Simulation summary

With PBE+D3(BJ), we obtain for In6TeSSe4 (Cm, No. 8) (biaxially strained by -3.6% in the (001) plane) a longest distance from S to its first shell of neighbours of 2.578 Å and a strain normal to the (001) plane of 8.902 %.
With r2SCAN meta-GGA, we obtain for LiCaF3 (Pm-3m, No. 221) a volume of 10 Å³ per atom.
Calculations on an atomically thin sheet of Sb2SeTe2 with DFT (PBEsol) yield a theoretical band gap of 0.8 eV.
In the lab, unstrained Cu (Fm-3m) shows a density of 8.92 g/cm³ (annealed). Calculations on hcp Cu (P63/mmc, No. 194) (biaxially strained by +1% in the (11-20) plane) with DFT (PBEsol) yield a lattice constant a of 2.520 Å, a lattice constant c of 4.178 Å, a density of 9.267 g/cm³, a mean distance to the nearest neighbour of 2.486 Å, a shortest distance from Cu to its first shell of neighbours of 2.486 Å and a longest distance from Cu to its first shell of neighbours of 2.545 Å.